Computed values

DFT-PBE run on AlGa2Sb3 in P3m1 (remark: doubtful: it includes the strain energy of another functional's geometry) finished: formation enthalpy = -0.15 eV per atom